| crystal | system | theory | remark | segregation energy at the most stable site, relative to a substitutional site in bulk NiSi (negative = favorable segregation) [eV] |
|---|---|---|---|---|
| B substitution for Si at the (110) TB in MnP-type NiSi | Γ = 1/0.68 atoms/nm² | PBEsol | not checked against measurements | -0.40 |